Simulation summary

tetragonal MnFe4Pd2Ni (#123) / PET-OMat-S (machine-learned potential) / VRH shear modulus G: 89.66 GPa / Young's modulus E in the Hill approximation: 231.0 GPa / C11: 350.0 GPa / C12: 70.21 GPa / C13: 127.0 GPa / C33: 285.3 GPa
orthorhombic Co5NiIn6 (#65) / PET-OMat-S (machine-learned potential) / VRH shear modulus G: 40.46 GPa / Young's modulus E in the Hill approximation: 108.9 GPa / Poisson's ratio (Voigt–Reuss–Hill average): 0.346 / speed of sound (longitudinal, polycrystalline): 4.275 km/s / S-wave velocity of the polycrystalline material: 2.074 km/s / Debye temperature from elastic constants: 279.3 K